Calculated properties

PBE+D4 predicts that Tl₆Al₂Ga₄S₃Se₉ in No. 8 (remark: doubtful: it includes the strain energy of another functional's geometry) has an energy of mixing from Tl2Ga2SSe3 and Tl2Al2SSe3 in the P3m1 structure of -3.857 meV/atom.

MACE-MPA-0 (machine-learned potential) gives Tl6Al5GaS3Se9 in P31m (remark: doubtful: it includes the strain energy of another functional's geometry) an energy of mixing from Tl2Ga2SSe3 and Tl2Al2SSe3 in the P3m1 structure of -1.386 meV/atom.